NbP (niobium phosphide) (I4_1md) by r²SCAN → shear modulus 117 GPa, elastic modulus (E) 292 GPa
LiZn2InO4 (R-3m) by r²SCAN → bulk modulus 121 GPa